Computed values

## SiH3N(CH3)2* dissociation to SiH2N(CH3)2* + H* over Si-terminated TiSi(210) (lattice constants b < c < a)
rev-vdW-DF2 results
Si-H separation at the saddle point for the dissociating bond: 2.01 Å
ν‡ (magnitude of the imaginary frequency, fixed slab): 501 cm⁻¹
net QTAIM charge on the adsorbate in the transition state: -0.68 e
ΔZPE‡ (forward): -0.08 eV

## dissociation of adsorbed SiH2Br into SiHBr* and H* on Si-terminated t-MoSi2(112) (tetragonal)
rev-vdW-DF2 results
Si-H separation at the saddle point for the dissociating bond: 1.78 Å
ν‡ (magnitude of the imaginary frequency, fixed slab): 323 cm⁻¹
net QTAIM charge on the adsorbate in the transition state: -0.23 e
ΔZPE‡ (forward): -0.06 eV

## the reaction Si2H6* → SiH3SiH2* + H* on Mo(110) precovered with 1.7 (CH3)3CN per nm², 1.75 nm² cell
rev-vdW-DF2 results
remark: the saddle is mainly another motion than the bond's breaking
Si-H separation at the saddle point for the dissociating bond: 1.49 Å
ν‡ (magnitude of the imaginary frequency, fixed slab): 31 cm⁻¹
net QTAIM charge on the adsorbate in the transition state: -0.03 e
ΔZPE‡ (forward): 0.00 eV

## the reaction SiH2Br* → SiHBr* + H* on W(110)
rev-vdW-DF2 results
Si-H separation at the saddle point for the dissociating bond: 2.18 Å
ν‡ (magnitude of the imaginary frequency, fixed slab): 437 cm⁻¹
net QTAIM charge on the adsorbate in the transition state: -0.64 e

## loss of one H atom from adsorbed SiHCl2 to the Ru(0001) surface, leaving SiCl2* and H*
rev-vdW-DF2 results
Si-H separation at the saddle point for the dissociating bond: 2.09 Å
ν‡ (magnitude of the imaginary frequency, fixed slab): 245 cm⁻¹
net QTAIM charge on the adsorbate in the transition state: 0.04 e
ΔZPE‡ (forward): -0.03 eV

## SiHF3* ⟶ SiF3* + H* at the Ni-terminated (100) facet of δ-phase Ni2Si (lattice constants b < a < c)
rev-vdW-DF2 results
remark: it probably has a faster way to split
Si-H separation at the saddle point for the dissociating bond: 2.21 Å
ν‡ (magnitude of the imaginary frequency, fixed slab): 257 cm⁻¹
net QTAIM charge on the adsorbate in the transition state: -0.16 e
ΔZPE‡ (forward): -0.05 eV

## dissociation of SiH4* into SiH3* and H* on the Si-terminated C54 TiSi2(111) surface precovered with 8.8 Br atoms/nm², 1.36 nm² cell
rev-vdW-DF2 results
remark: the layer has a lower arrangement that the search missed; the barrier may be too high, as the path starts above the reactants' lowest state; the surface itself rearranges; counts from the reactant's rearranged layer; the top may be too high, as its layer is in a higher form than the reactant's; the search may have missed a lower arrangement of the layer; may include a further rebuilding of the surface; the layer is metastable
Si-H separation at the saddle point for the dissociating bond: 1.72 Å
ν‡ (magnitude of the imaginary frequency, fixed slab): 166 cm⁻¹
net QTAIM charge on the adsorbate in the transition state: -0.15 e
ΔZPE‡ (forward): -0.03 eV

## the reaction SiH3Cl* → SiH2Cl* + H* on Si-terminated NiSi2(111)
rev-vdW-DF2 results
Si-H separation at the saddle point for the dissociating bond: 1.66 Å
ν‡ (magnitude of the imaginary frequency, fixed slab): 236 cm⁻¹
net QTAIM charge on the adsorbate in the transition state: -0.24 e
ΔZPE‡ (forward): -0.09 eV

## the reaction SiH2CH3* → SiHCH3* + H* on Ni(111)
rev-vdW-DF2 results
Si-H separation at the saddle point for the dissociating bond: 1.93 Å
ν‡ (magnitude of the imaginary frequency, fixed slab): 263 cm⁻¹
net QTAIM charge on the adsorbate in the transition state: 0.38 e
ΔZPE‡ (forward): -0.04 eV

## elementary step SiHF3* → SiF3* + H* on the Si-terminated (011) surface of PtSi (axes b < a < c)
rev-vdW-DF2 results
Si-H separation at the saddle point for the dissociating bond: 1.65 Å
ν‡ (magnitude of the imaginary frequency, fixed slab): 152 cm⁻¹
net QTAIM charge on the adsorbate in the transition state: -0.29 e
ΔZPE‡ (forward): -0.09 eV

## SiH2F2(ads) → SiHF2(ads) + H(ads) on Si-terminated CoSi2(111)
rev-vdW-DF2 results
remark: the saddle is mainly another motion than the bond's breaking
Si-H separation at the saddle point for the dissociating bond: 1.52 Å
ν‡ (magnitude of the imaginary frequency, fixed slab): 73 cm⁻¹
net QTAIM charge on the adsorbate in the transition state: -0.02 e
ΔZPE‡ (forward): -0.03 eV

## step Si2H6* + F* → SiH3SiH2* + HF* on Mo5Si3(110) with Si termination
rev-vdW-DF2 results
remark: an earlier saddle may be higher; a reactant or product has no intact minimum
Si-H separation at the saddle point for the dissociating bond: 2.05 Å
H-F separation at the saddle point for the nascent bond: 1.11 Å
ν‡ (magnitude of the imaginary frequency, fixed slab): 603 cm⁻¹
net QTAIM charge on the adsorbate in the transition state: -0.61 e

## SiHBr3(ads) → SiBr3(ads) + H(ads) on Si-terminated Mo3Si(110)
rev-vdW-DF2 results
remark: the barrier may be too low, as DFT didn't follow the whole path; it probably has a faster way to split
Si-H separation at the saddle point for the dissociating bond: 1.73 Å
ν‡ (magnitude of the imaginary frequency, fixed slab): 105 cm⁻¹
net QTAIM charge on the adsorbate in the transition state: -0.53 e
ΔZPE‡ (forward): -0.09 eV

## dissociation of adsorbed SiH3Cl into adsorbed SiH2Cl and H on the Co/Si-terminated CoSi(100) surface
rev-vdW-DF2 results
remark: it probably has a faster way to split
Si-H separation at the saddle point for the dissociating bond: 2.68 Å
ν‡ (magnitude of the imaginary frequency, fixed slab): 373 cm⁻¹
net QTAIM charge on the adsorbate in the transition state: -0.32 e
ΔZPE‡ (forward): -0.08 eV

## SiHOCH3(ads) → SiOCH3(ads) + H(ads) on Si-terminated TaSi2(10-12)
rev-vdW-DF2 results
Si-H separation at the saddle point for the dissociating bond: 2.00 Å
ν‡ (magnitude of the imaginary frequency, fixed slab): 295 cm⁻¹
net QTAIM charge on the adsorbate in the transition state: -0.39 e
ΔZPE‡ (forward): -0.06 eV

## reaction SiH* → H* + Si* on Si-terminated HfSi(210) (axes b < c < a)
rev-vdW-DF2 results
Si-H separation at the saddle point for the dissociating bond: 1.92 Å
ν‡ (magnitude of the imaginary frequency, fixed slab): 303 cm⁻¹
net QTAIM charge on the adsorbate in the transition state: -0.70 e
ΔZPE‡ (forward): -0.08 eV

## Si2H6* + Cl* → SiH3SiH2* + HCl* on Si-terminated tetragonal WSi2(112)
rev-vdW-DF2 results
remark: a lower path, on which other bonds change too, may exist
Si-H separation at the saddle point for the dissociating bond: 1.80 Å
H-Cl separation at the saddle point for the nascent bond: 1.72 Å
ν‡ (magnitude of the imaginary frequency, fixed slab): 799 cm⁻¹
net QTAIM charge on the adsorbate in the transition state: -0.39 e
ΔZPE‡ (forward): -0.10 eV

## SiH2OC(CH3)(CHC(CH3)(O))* → SiHOC(CH3)(CHC(CH3)(O))* + H* on the Ru/Si-terminated (110) surface of CsCl-type RuSi
rev-vdW-DF2 results
Si-H separation at the saddle point for the dissociating bond: 3.49 Å
ν‡ (magnitude of the imaginary frequency, fixed slab): 505 cm⁻¹
net QTAIM charge on the adsorbate in the transition state: -0.76 e
ΔZPE‡ (forward): -0.09 eV

## dissociation of cyclo[CH(SiH2)CHCHCHCH]* into cyclo[CH(SiH)CHCHCHCH]* and H* on the Si-terminated IrSi(011) surface (axes b < a < c)
rev-vdW-DF2 results
Si-H separation at the saddle point for the dissociating bond: 1.98 Å
ν‡ (magnitude of the imaginary frequency, fixed slab): 140 cm⁻¹
net QTAIM charge on the adsorbate in the transition state: -0.57 e
ΔZPE‡ (forward): -0.04 eV

## the reaction SiHI3* → SiI3* + H* on Ni/Si-terminated NiSi(111)
rev-vdW-DF2 results
remark: further bonds break past the saddle
Si-H separation at the saddle point for the dissociating bond: 1.61 Å
ν‡ (magnitude of the imaginary frequency, fixed slab): 90 cm⁻¹
net QTAIM charge on the adsorbate in the transition state: -0.10 e
ΔZPE‡ (forward): -0.01 eV

## the reaction SiHCl* → SiCl* + H* on Rh(111)
rev-vdW-DF2 results
remark: the saddle is mainly another motion than the bond's breaking
Si-H separation at the saddle point for the dissociating bond: 1.52 Å
ν‡ (magnitude of the imaginary frequency, fixed slab): 54 cm⁻¹
net QTAIM charge on the adsorbate in the transition state: 0.54 e
ΔZPE‡ (forward): -0.02 eV

## loss of one H atom from adsorbed SiH2CH3 to the Cu(111) surface, leaving SiHCH3* and H*
rev-vdW-DF2 results
Si-H separation at the saddle point for the dissociating bond: 2.16 Å
ν‡ (magnitude of the imaginary frequency, fixed slab): 533 cm⁻¹
net QTAIM charge on the adsorbate in the transition state: 0.04 e
ΔZPE‡ (forward): -0.08 eV

## SiH2OCH3(ads) → SiHOCH3(ads) + H(ads) on Si-terminated NbSi2(10-12)
rev-vdW-DF2 results
remark: the surface itself rearranges
Si-H separation at the saddle point for the dissociating bond: 2.31 Å
ν‡ (magnitude of the imaginary frequency, fixed slab): 579 cm⁻¹
net QTAIM charge on the adsorbate in the transition state: -0.93 e
ΔZPE‡ (forward): -0.09 eV

## reaction cyclo[CH(SiH)CHCHCHCH]* → cyclo[CH(Si)CHCHCHCH]* + H* on Si-terminated ZrSi2(021) (axes c < a < b)
rev-vdW-DF2 results
remark: the barrier may be too low, as DFT didn't follow the whole path
Si-H separation at the saddle point for the dissociating bond: 2.06 Å
ν‡ (magnitude of the imaginary frequency, fixed slab): 660 cm⁻¹
net QTAIM charge on the adsorbate in the transition state: -0.44 e
ΔZPE‡ (forward): -0.07 eV

## dissociation of adsorbed SiH2 to adsorbed SiH and H on Sc/Si-terminated ScSi(010) (unit cell with c < a < b)
rev-vdW-DF2 results
remark: the program warned about an electronic state; the barrier may be too low, as DFT didn't follow the whole path
Si-H separation at the saddle point for the dissociating bond: 2.05 Å
ν‡ (magnitude of the imaginary frequency, fixed slab): 182 cm⁻¹
net QTAIM charge on the adsorbate in the transition state: -1.37 e
ΔZPE‡ (forward): -0.04 eV

## dissociation of adsorbed SiHF into adsorbed SiF and an adsorbed H atom on Si-terminated MnP-type RhSi(011) (axes b < a < c)
rev-vdW-DF2 results
Si-H separation at the saddle point for the dissociating bond: 1.66 Å
ν‡ (magnitude of the imaginary frequency, fixed slab): 52 cm⁻¹
net QTAIM charge on the adsorbate in the transition state: 0.11 e
ΔZPE‡ (forward): -0.05 eV